DFT (r2SCAN) predicts that InAl2As3 [Cm] (Cm order) has a volume of 24.6 Å³ per atom.